Simulation summary

Within GGA-PBEsol, the band of the symmetric C-H stretch of CH3 bonded to Al (3 modes per cell) at the reacting site after the step O-SiMe3* + [AlMe2(OiPr)]2 → O-Al2Me3(OiPr)2* + SiMe4 (earlier: SiMe3(NMe2) binds at O-H and loses NMe2 as HNMe2) on hydroxylated α-cristobalite SiO$_{2}$(101) (single silanols, 4.9 OH/nm²) (simulation cell of 1.6 nm²) (remark: not checked against measurements; the product may have lower forms; rough, from few k-points) is found to have an infrared band strength per cell, summed over the two in-plane axes of 34 km/mol.

Within r2SCAN+rVV10, the band of the antisymmetric deformation of CH3 bonded to C (the higher in wavenumber of 2 such; 2 modes per cell) at the reacting site after the step ZnEt2 → ZnEt* + Et* on clean Mo(110) (simulation cell of 1.1 nm²) (remark: not checked against measurements; the product may have lower forms) is found to have an IR band intensity per simulation cell (electric field along the surface normal) of 0.8 km/mol.

Within rev-vdW-DF2, the band of the umbrella of SiH3 bonded to Ge (one mode per cell) at the reacting site after the step SiH3CH3(g) → SiH3* + CH3* (at the two atoms of one dimer (bare Si and bare Ge)) on otherwise H-terminated Si(001)-2×1 (simulation cell of 2.4 nm²) (remark: not checked against measurements; the product may have lower forms) is found to have an IR band intensity per simulation cell (electric field along the surface normal) of 120 km/mol.

Within r2SCAN+rVV10, the band of the wag of NH2 bonded to Hf (mixed with the torsion of NH2 bonded to Hf; 3 modes per cell) at the reacting site after the step N-HfCl(NH2)2* + NH3 → N-Hf(NH2)3* + HCl (earlier: HfCl4 binds at N-H and loses Cl as HCl, then NH3 replaces the grafted group's Cl with NH2, releasing HCl (twice)) on (0001) face of beta-Si$_{3}$N$_{4}$ carrying 6.0 NH$_{2}$ sites and 6.0 NH sites per nm² (simulation cell of 1.5 nm²) (remark: not checked against measurements; the product may have lower forms; less sure, as it couples to atoms that were held) is found to have an IR band intensity per simulation cell (electric field along the surface normal) of 25 km/mol.

The band of the Al-N stretch of NH2 bonded to Al (2 modes per cell) at the reacting site before the step N-H* + SiMe3(NMe2) → N-SiMe3* + HNMe2 on NH$_{2}$/H-terminated AlN(10-10) (one NH$_{2}$ on each surface Al, one H on each surface N) (simulation cell of 0.9 nm²) was studied in rev-vdW-DF2 (remark: not checked against measurements), where its IR band intensity per simulation cell (electric field along the surface normal) equals 41 km/mol.

The band of the Al-O stretch of OH bonded to Al and In (mixed with the symmetric Al-C stretch of CH3 bonded to Al; 2 modes per cell) at the reacting site after the step O-H* + AlMe3 → O-AlMe2* + CH4 on amorphous InGaZnO4 with 6.9 OH per nm² (1.2 nm² cell) was studied in GGA-PBEsol (remark: not checked against measurements; one small patch, and a learned potential made the glass; the product may have lower forms), where its IR band intensity per simulation cell (electric field along the surface normal) equals 8.9 km/mol.

Within GGA-PBEsol, the band of the up-and-down vibration of H bonded to three Ru (one mode per cell) at the reacting site after the step EtSH → SEt* + H* (EtSH dissociates at a bond to H) on clean Ru(0001) (simulation cell of 1.0 nm²) (remark: not checked against measurements; the product may have lower forms) is found to have an IR band intensity per simulation cell (electric field along the surface normal) of 0.2 km/mol.

Within rev-vdW-DF2, the band of the Mo-O stretch of O bonded to Mo (one mode per cell) at the reacting site after the step MoO2Cl* → MoO2* + Cl* (earlier: MoO2Cl2 dissociates at its bond to Cl) on clean (100) face of germanium with p(2×2)-ordered buckled dimers (simulation cell of 1.3 nm²) (remark: not checked against measurements; the product may have lower forms) is found to have an IR band intensity per simulation cell (electric field along the surface normal) of 3.4 km/mol.

Within r2SCAN+rVV10, the band of the C-C stretch of CH3 bonded to C (mixed with the rock of CH3 bonded to C; the lower in wavenumber of 2 such; one mode per cell) at the reacting site after the step OH* + EtSH → SEt* + H2O on (-111) facet of monoclinic HfO$_{2}$ hydroxylated to 2.3 terminal and 2.3 bridging OH sites per nm² (simulation cell of 1.3 nm²) (remark: not checked against measurements; the product may have lower forms) is found to have an IR band intensity per simulation cell (electric field along the surface normal) of 0.6 km/mol.

Within GGA-PBEsol, the band of the Pt-C stretch of CH3 bonded to Pt (2 modes per cell) at the reacting site after the step Pt(MeCp)Me3 → C9H15Pt* + H* (Pt(MeCp)Me3 dissociates at a C-H bond of the ring's methyl) on iridium(111) carrying a quarter monolayer of oxygen in fcc hollows, (2×2) (simulation cell of 1.0 nm²) (remark: not checked against measurements; the product may have lower forms) is found to have an IR band intensity per simulation cell (electric field along the surface normal) of 6.4 km/mol.